According to DFT (r2SCAN), the (110) surface of Li4NpO5 (space group I4/m) (ending in Li over O and Li) has a computed Eg(surface) of 1.90 eV.
According to r2SCAN+rVV10, a random solid solution of Pt0.952Ir0.048S2 (space group P-3m1, No. 164) has a formation energy per atom of -0.44 eV atom⁻¹.